Calculated properties

Q: What does r2SCAN+rVV10 on rescaled r2SCAN geometries give for Cl trapped at a vacancy of Ni in NiAl (Pm-3m) (Cl next to 8 Al and 6 Ni, including the vacancy's formation, Cl taken from HCl with release of H2, removed Ni referred to the pure element) (remark: not checked against measurements)?
A: The solution energy without ZPE correction is 4.56 eV and the dissolution energy with r2SCAN zero-point correction is 4.53 eV.

Q: What does r2SCAN+rVV10 give for one He atom in amorphous SiO2 of low density (at one cell's lowest site, centred 3.17 Å from the nearest atom of the undisturbed glass, closest contact He to O 3.17 Å) (remark: not checked against measurements; the glass is a bond-switching model)?
A: The E_sol (vs. free gas, < 0 if bound) is -0.04 eV and the ZPE correction to the solution energy is 0.01 eV.

Q: What does optB86b-vdW on r2SCAN geometries give for Hf_Al in Al2Cu (I4/mcm, tetragonal) (Δμ_i ≤ 0 and vacancy E_f ≥ 0 as the only bounds on the rich limits, no limits from other compounds) (remark: not checked against measurements)?
A: The E_sol(Hf), Cu-rich, μ_Hf = E_bulk(Hf) is -0.57 eV and the E_sol(Hf), Al-rich, μ_Hf = E_bulk(Hf) is -0.33 eV.

Q: What does HSE06 on r2SCAN geometries give for an interstitial metal atom, Co, in a-SiN:H with hydrogen concentration of 20 at.% (net charge +2, Fermi energy at midgap, cell average over ground-state sites) (remark: not checked against measurements; the glass is a bond-switching model; the glass settled further in some cells; the guest binds to a flaw of the glass in some cells; this method may prefer other sites)?
A: The E_sol vs. isolated Co atom is -1.34 eV.

Q: What does r2SCAN+rVV10 on rescaled r2SCAN geometries give for the bound H–vacancy pair, with the vacancy on the Ti site, in SiTi (Pnma, orthorhombic) (3 Ti and 4 Si around the H atom, energy to form the vacancy counted, H2 gas as the H source, removed Ti placed in a pure Ti reservoir) (remark: not checked against measurements)?
A: The solution energy without ZPE correction is 3.42 eV and the dissolution energy with r2SCAN zero-point correction is 3.44 eV.

Task: estimate the r2SCAN+rVV10 on rescaled r2SCAN geometries result for S_i in AlRu (Pm-3m, cubic) (lowest-energy site, S coordinated by 2 Al and 4 Ru, relative to gas-phase S2) (remark: not checked against measurements).
Answer: solution energy without ZPE correction 2.06 eV and dissolution energy with r2SCAN zero-point correction 2.13 eV

Task: estimate the RPBE on r2SCAN geometries result for Li_Mo in MoSi2 (I4/mmm, tetragonal) (Δμ_i ≤ 0 and vacancy E_f ≥ 0 as the only bounds on the rich limits, no limits from other compounds) (remark: not checked against measurements; may not be converged with the cell's size).
Answer: E_sol(Li), Mo-rich, μ_Li = E_bulk(Li) 2.59 eV and E_sol(Li), Si-rich, μ_Li = E_bulk(Li) 1.21 eV

Task: estimate the r2SCAN+rVV10 on r2SCAN geometries result for a-SiOₓ, x = 1.5, with a single Al interstitial (net charge +1, Fermi energy at midgap, cell average over ground-state sites) (remark: not checked against measurements; the glass is a bond-switching model).
Answer: incorporation energy with respect to bulk Al 1.56 eV and E_sol vs. isolated Al atom -2.18 eV

Task: estimate the rev-vdW-DF2 on r2SCAN+rVV10 geometries result for one H2 molecule in organosilica glass (SiCOH) with Si:CH3 = 3:2 (model composition Si27C18O45H54) (site of lowest insertion energy in one supercell, nearest atom of the unperturbed glass 2.69 Å from its center, tightest contact H–H 2.53 Å) (remark: not checked against measurements; the glass is a bond-switching model).
Answer: E_sol (vs. free gas, < 0 if bound) -0.12 eV

Task: estimate the PBEsol on rescaled r2SCAN geometries result for the bound H–vacancy pair, with the vacancy on the N site, in AlNTi2 (P6_3/mmc, hexagonal) (H coordinated by 6 Ti, vacancy formation energy included, H referenced to H2 gas and removed N to elemental N) (remark: not checked against measurements).
Answer: solution energy without ZPE correction 3.96 eV and dissolution energy with r2SCAN zero-point correction 3.99 eV

Task: estimate the PBEsol on r2SCAN geometries result for an extra Zn atom in amorphous SiO2 of ordinary density, built by bond switching (charge +1, Fermi level at mid-gap, mean over cells' lowest sites) (remark: not checked against measurements; the glass is a bond-switching model).
Answer: incorporation energy with respect to bulk Zn 2.34 eV and E_sol vs. isolated Zn atom 0.76 eV

Q: What does PBEsol on rescaled r2SCAN geometries give for interstitial H in Ta2C (P-3m1) (most stable site, H taken from H2 gas) (remark: not checked against measurements)?
A: The solution energy without ZPE correction is -0.48 eV and the dissolution energy with r2SCAN zero-point correction is -0.44 eV.

Task: estimate the r2SCAN result for interstitial Ru in amorphous Zr2Al2O7 (net charge +1, Fermi energy at midgap, cell average over ground-state sites) (remark: not checked against measurements; a learned potential made the glass; the glass settled further in some cells).
Answer: incorporation energy with respect to bulk Ru 2.98 eV and E_sol vs. isolated Ru atom -3.30 eV

Q: What does PBEsol on rescaled r2SCAN geometries give for the O–vacancy complex in Mo (Im-3m, cubic) (oxygen uptake from gaseous O2 at a site bordered by 5 Mo, counting the cost of creating the vacancy) (remark: not checked against measurements)?
A: The solution energy without ZPE correction is 0.00 eV and the dissolution energy with r2SCAN zero-point correction is 0.03 eV.

Task: estimate the RPBE on r2SCAN geometries result for Ni_Al in Al3Sc (Pm-3m, cubic) (remark: not checked against measurements).
Answer: heat of solution of nickel (references: bulk Ni and bulk Al) -0.34 eV

Task: estimate the r2SCAN+rVV10 result for one Xe atom in amorphous Si36N22C28H54 (SiCN:H, [H] = 39 at.%) (min.-energy site, 1 cell, d(center–nearest atom) = 2.06 Å in pristine glass, min. contact d(Xe···H) = 2.90 Å) (remark: not checked against measurements; the glass is a bond-switching model).
Answer: E_sol (vs. free gas, < 0 if bound) -0.07 eV and ZPE correction to the solution energy 0.01 eV